Task: estimate the LAK on r²SCAN geometries result for an O atom (bonded to 2 Ga and 1 Zn; 3.76 Å from the defect) at an O vacancy holding one H (charge +1; as H on metal; the missing O was bonded to 3 Ga; nearest metals Ga at 1.8 Å, Ga at 2.1 Å, Ga at 2.9 Å, Ga at 3.1 Å and Ga at 3.7 Å) in a-GaZnO (Ga:Zn = 5:1) (remark: such values missed their lab check; a learned potential made the glass; includes a lasting rearrangement of the glass).
Answer: C_Q(¹⁷O) 5.73 MHz

Q: What does r2SCAN give for an O atom (neighbours Ga at 1.84 Å (which has 4 O), Ga at 1.92 Å (3 O), In at 2.11 Å (5 O); 2.52 Å from the defect) at an O vacancy holding one H (charge -1; as H on metal; the missing O was bonded to 1 In and 2 Ga; nearest metals Ga at 1.8 Å, In at 2.1 Å, Ga at 2.4 Å, In at 3.0 Å and Ga at 3.6 Å) in a-InGaO (In:Ga = 1:2) (remark: such values missed their lab check; a learned potential made the glass; it may ionize in a larger cell; metals trap two of the electrons, and in HSE06 such forms are almost never as stable as charge +1)?
A: The C_Q(¹⁷O) is 4.16 MHz and the EFG asymmetry parameter η is 0.07.

Q: What does HSE06 on r²SCAN geometries give for an O atom (bonded to 1 Ga and 2 Zn at 1.88 to 1.91 Å) in a-GaZnO (Ga:Zn = 1:2) (non-defective cell, melt-quench realization 5) (remark: such values missed their lab check; a learned potential made the glass)?
A: The C_Q(¹⁷O) is 5.09 MHz.

Task: estimate the r2SCAN result for an O atom (bonded to 1 In and 3 Zn; 2.73 Å from the defect) at interstitial H (charge +1; as a hydroxyl; nearest metals Zn at 2.4 Å, Zn at 2.4 Å, Zn at 2.6 Å, In at 2.6 Å and In at 2.9 Å) in a-InZnO (In:Zn = 1:3) (remark: such values missed their lab check; a learned potential made the glass).
Answer: C_Q(¹⁷O) 1.19 MHz and EFG asymmetry parameter η 0.55

Q: What does HSE06 on r²SCAN geometries give for an O atom (bonded to 3 Ga at 1.86 to 1.94 Å) in a-InGaO (In:Ga = 1:5) (non-defective cell, melt-quench realization 3) (remark: such values missed their lab check; a learned potential made the glass)?
A: The C_Q(¹⁷O) is 5.07 MHz.

Q: What does LAK on r²SCAN geometries give for an O atom (bonded to 2 Ga and 1 Zn; 3.40 Å from the defect) at interstitial H (charge +1; as a hydroxyl; nearest metals Ga at 2.3 Å, Ga at 2.5 Å, Ga at 2.5 Å, Ga at 2.7 Å and Zn at 2.8 Å) in a-GaZnO (Ga:Zn = 2:1) (remark: such values missed their lab check; a learned potential made the glass; includes a lasting rearrangement of the glass)?
A: The C_Q(¹⁷O) is 4.76 MHz.

Q: What does HSE06 on r²SCAN geometries give for an O atom (bonded to 3 In; to 4 In without the defect; 2.98 Å from the defect) at an O vacancy holding two H (charge +2; as one H on metal and a hydroxyl; the missing O was bonded to 2 In and 1 Zn; nearest metals Zn at 1.8 Å, In at 2.2 Å, In at 2.5 Å, In at 3.4 Å and In at 3.4 Å) in amorphous In-Zn oxide (In:Zn = 5:1) (remark: such values missed their lab check; a learned potential made the glass)?
A: The C_Q(¹⁷O) is 4.71 MHz.

Task: estimate the LAK on r²SCAN geometries result for an O atom (bonded to 2 In and 2 Zn; to 1 In and 3 Zn without the defect; 3.60 Å from the defect) at interstitial H (charge -1; as a hydroxyl; nearest metals In at 2.2 Å, In at 2.5 Å, Zn at 2.5 Å, In at 2.9 Å and Zn at 3.2 Å) in a-InZnO (In:Zn = 2:1) (remark: such values missed their lab check; a learned potential made the glass; it may ionize in a larger cell; metals trap two of the electrons, and in HSE06 such forms are almost never as stable as charge +1).
Answer: C_Q(¹⁷O) -2.76 MHz

Q: What does HSE06 on r²SCAN geometries give for an O atom (bonded to 3 Ga and 1 Zn; 3.95 Å from the defect) at an O vacancy with one H 3.1 Å away (charge -1; as H on metal; the missing O was bonded to 3 Ga; the metals nearest to the vacant site are Ga at 1.6 Å, Ga at 2.3 Å, Ga at 2.6 Å, Ga at 3.0 Å and Zn at 3.2 Å) in amorphous multicomponent oxide with In, Ga and Zn cations in a mole ratio of 1:4:1 (remark: such values missed their lab check; a learned potential made the glass; it may ionize in a larger cell; metals trap two of the electrons, and in HSE06 such forms are almost never as stable as charge +1; includes a lasting rearrangement of the glass)?
A: The C_Q(¹⁷O) is 2.18 MHz.

Task: estimate the r2SCAN result for an O atom (bonded to 2 In and 1 Zn; 3.20 Å from the defect) at an O vacancy with one H 2.0 Å away (charge -1; as H on metal; the missing O was bonded to 3 In; the metals nearest to the vacant site are In at 1.7 Å, In at 1.7 Å, In at 2.2 Å, Ga at 3.6 Å and Ga at 3.6 Å) in amorphous multicomponent oxide with In, Ga and Zn cations in a mole ratio of 3:1:2 (remark: such values missed their lab check; a learned potential made the glass; metals trap two of the electrons, and in HSE06 such forms are almost never as stable as charge +1).
Answer: C_Q(¹⁷O) 3.47 MHz and EFG asymmetry parameter η 0.36

Task: estimate the HSE06 on r²SCAN geometries result for an O atom (bonded to 4 In; 3.46 Å from the defect) at an O vacancy (charge +2; the missing O was bonded to 4 In; nearest metals In at 2.2 Å, In at 2.4 Å, In at 2.5 Å, In at 2.5 Å and In at 3.0 Å) in amorphous multicomponent oxide with In, Ga and Zn cations in a mole ratio of 3:2:1 (remark: such values missed their lab check; a learned potential made the glass).
Answer: C_Q(¹⁷O) -2.51 MHz

Q: What does HSE06 on r²SCAN geometries give for an O atom (bonded to 1 Ga and 3 Zn at 1.89 to 2.11 Å) in amorphous multicomponent oxide with In, Ga and Zn cations in a mole ratio of 2:3:1 (non-defective cell, melt-quench realization 6) (remark: such values missed their lab check; a learned potential made the glass)?
A: The C_Q(¹⁷O) is 2.77 MHz.

Task: estimate the HSE06 on r²SCAN geometries result for an O atom (bonded to 2 In and 1 Ga; 3.99 Å from the defect) (the lower in coupling of 2 such) at an O vacancy holding one H (charge -1; as H on metal; the missing O was bonded to 4 In; nearest metals In at 2.0 Å, In at 2.2 Å, In at 2.4 Å, In at 2.6 Å and Ga at 3.4 Å) in a-InGaO (In:Ga = 2:1) (remark: such values missed their lab check; a learned potential made the glass; it may ionize in a larger cell; metals trap two of the electrons, and in HSE06 such forms are almost never as stable as charge +1; includes a lasting rearrangement of the glass).
Answer: C_Q(¹⁷O) 5.56 MHz

Q: What does HSE06 on r²SCAN geometries give for an O atom (bonded to 1 In and 3 Zn; 3.17 Å from the defect) at an O vacancy holding one H (charge +1; as H on metal; the missing O was bonded to 3 In and 1 Zn; nearest metals In at 2.0 Å, In at 2.1 Å, Zn at 2.5 Å, In at 2.6 Å and Zn at 3.2 Å) in amorphous multicomponent oxide with In, Ga and Zn cations in a mole ratio of 2:1:3 (remark: such values missed their lab check; a learned potential made the glass)?
A: The C_Q(¹⁷O) is -2.68 MHz.

Q: What does r2SCAN give for an O atom (bonded to 2 Ga and 1 Zn; 3.38 Å from the defect) at interstitial H (charge -1; as a hydroxyl; nearest metals Ga at 2.3 Å, Zn at 2.5 Å, Zn at 3.0 Å, In at 3.2 Å and Zn at 3.4 Å) in amorphous multicomponent oxide with In, Ga and Zn cations in a mole ratio of 1:3:2 (remark: such values missed their lab check; a learned potential made the glass; metals trap two of the electrons, and in HSE06 such forms are almost never as stable as charge +1; the sign means little, as η is near 1)?
A: The C_Q(¹⁷O) is 4.65 MHz and the EFG asymmetry parameter η is 0.96.

Task: estimate the r2SCAN result for an O atom (bonded to 1 Ga and 3 Zn; 2.61 Å from the defect) at an O vacancy (charge +2; the missing O was bonded to 5 Zn; nearest metals Zn at 2.3 Å, Zn at 2.3 Å, Zn at 2.4 Å, Zn at 2.6 Å and Zn at 2.7 Å) in amorphous Ga-Zn oxide (Ga:Zn = 1:5) (remark: such values missed their lab check; a learned potential made the glass; includes a lasting rearrangement of the glass).
Answer: C_Q(¹⁷O) -2.72 MHz and EFG asymmetry parameter η 0.70